DFT results

At the r2SCAN level, a (110) slab of Ca3FeN3 in Cmcm (12.8 Å film) shows an EA of 2.68 eV.